Calculated properties

formula  space group  system  functional  remark  result
MgSc5Ni6  Immm  -  r2SCAN+rVV10  -  near-Fermi-level density of states (DOS, window half-width ≈ 0.4 eV) 0.632 states/eV per atom
HfYN$_2$  R-3m  (11-20) face, 9.8 Å slab  MVS  -  vacuum work function 2.80 eV
NbSiSb  P4/nmm  -  GGA-PBEsol  -  near-Fermi-level density of states (DOS, window half-width ≈ 0.2 eV) 0.177 states/eV per atom
SrTe$_3$  P-42$_1$m  -  HISS  -  computed energy band gap 1.33 eV
AlRh$_2$Sc$_3$  P4/mmm  (110) face, 9.1 Å slab  GGA-PBEsol  doubtful  near-Fermi-level density of states (DOS, window half-width ≈ 0.2 eV) 0.705 states/eV per atom
CdK$_2$GeSe$_4$  I-42m  (001) face, 13.6 Å slab  HSE  -  computed lowest direct band-gap energy E$_{dir}$ 0.637 eV
NaHF$_2$ (sodium hydrogen fluoride)  Pnnm  Mg incorporated on the Na sublattice, 1 in every 8 substituted  AM05  doubtful: it includes the strain energy of another functional's geometry  substitutional energy 1.90 eV
ordered Cd$_{0.625}$Hg$_{0.375}$O  P1  -  r2SCAN+D3(BJ)  doubtful  hole eff. mass (directional harmonic avg.) 1.045 m_e
Zr$_6$O$_3$N  R3  -  MACE-MPA-0 (machine-learned potential)  -  Hill shear modulus 84.19 GPa; modulus of elasticity (Hill average) 220.6 GPa; highest phonon frequency at q = 0 for the cell used in the calculation 484.4 1/cm; enthalpy of mixing ΔH$_{mix}$ from the R-3c end members Zr$_3$O$_2$ and Zr$_3$N$_2$ 2.775 meV/atom; ν$_{VRH}$ 0.310; polycrystalline longitudinal sound velocity 6.696 km s⁻¹
PbIn$_2$Br$_6$  R3  Hg incorporated on the In sublattice (site 1 of 2), 1 in every 8 substituted  GGA-PBEsol  -  substitutional energy 2.06 eV
RhPdBaGe$_2$  I-4m2  -  r2SCAN+SOC  -  near-Fermi-level density of states (DOS, window half-width ≈ 0.4 eV) 0.571 states/eV per atom
CaCu2Al  R3m  -  r²SCAN  -  atomic volume 19.7 Å3/atom